Calculated properties

With r²SCAN, we obtain for the V(O)-Hᵢ associate in theta-Al₂O₃ (defect charge -1, O site with coordination number 3, local symmetry Cs) an interatomic distance d_H–Al from the defect H, averaged over 2 adjacent Al atoms of 1.593 Å and a total spin magnetic moment of 0 μ_B.